First-principles data

MgO [Fm-3m, cubic], O self-interstitial, charge -1, spin 1/2, about D3d symmetry, nucleus: Mg with 6 O at 1.85 to 2.25 Å, 1.85 Å from the atom with the most spin, mean of 6 alike; DD-PBE0 on HSE06 geometries (remark: this charge is never the stable one; the isotropic part lacks core polarization); isotropic ²⁵Mg hyperfine coupling a: 3.17 MHz; axial ²⁵Mg hyperfine coupling b (A∥ = a + 2b): -0.23 MHz